Simulation summary

With r2SCAN, we obtain for a two-dimensional structure of Hf3S10Zr2 (uniaxial strain εxx = +0.5%, x ∥ shortest lattice vector) a reciprocal of the direction-averaged inverse hole effective mass of 0.282 m_0, a strain energy of 0.209 meV per atom and a uniaxial membrane stress (negative in compression) of 0.410 N/m.
With vdW-DF-cx, we obtain for h-BN (uniaxial strain ∥ [1-100]: +2%, transverse dimensions constant) (remark: doubtful) a reciprocal of the direction-averaged inverse hole effective mass of 0.931 m_0.
Calculations on orthorhombic AlN3Sc2 [Immm] (biaxially strained by +3% in the (001) plane, cell otherwise fixed) with LDA yield a reciprocal of the direction-averaged inverse hole effective mass of 0.433 m_0, a strain energy of 30.69 meV per atom and a direction-averaged in-plane stress σip (positive for tension) of 15.26 GPa.
Calculations on Li2BaTa2O7 [I4/mmm] with vdW-DF-cx yield a reciprocal of the direction-averaged inverse hole effective mass of 1.401 m_0.